Compound; Symmetry; Functional; Result
NiRh6Pt; P4/mmm; r2SCAN; "volume-normalised absorption cross-section of a small spherical particle in water over 400–700 nm 7.9 μm²/μm³; volume-normalised absorption cross-section of a small spherical particle in water over 700–1350 nm 1.7 μm²/μm³"
C7H15NO3; P21; r2SCAN+rVV10 shifted to the HSE06 gap; "index of refraction for b-polarized light (589 nm) 1.57; principal index of refraction at λ = 589 nm with vibration direction 24° from c 1.58; real part of the refractive index at 589 nm with the electric field 32° off the a axis 1.62"
Sc2Pt5Al; Pbam; r2SCAN; "perceptual lightness L* 82; CIE a* -3; b* value 3; CIELAB chroma C* 4"
La2RuRhB2N2; P-4m2; r2SCAN; "modulus of the ruthenium nuclear quadrupole coupling e²Qq/h 140 MHz; highest NQR transition frequency for Ru 42.0 MHz; Vzz at the Rh nucleus 15.5 ×10²¹ V/m²; EFG asymmetry (Rh) 0.00; Vzz at the B nucleus -1.45 ×10²¹ V/m²; EFG asymmetry (B) 0.24"
SrPtGe; I41md; HSE06; computed VBM–CBM gap 0.0 eV
MgNiPdZn; F-43m; r2SCAN; net magnetic moment μ 0.1 μ_B/atom
Y2HfP3; I4/mmm; r2SCAN; "free-carrier plasma energy without interband screening 4.53 eV; energy of the lowest plasmon mode 17.50 eV; solar absorptance at zero transmittance 58 %; VLT (10 nm film) 44 %; width of the hyperbolic frequency range 0.00 eV; ⟨ε2^inter⟩ (800–2500 nm) 4.1"
TiVO4; Cm; r2SCAN+U shifted to the HSE06 gap; "real part of the refractive index at 589 nm with the electric field 6° off the a axis 2.28; index of refraction for b-polarized light (589 nm) 2.41; refractive index n for 589 nm light polarised almost normal to the a–b plane 2.57"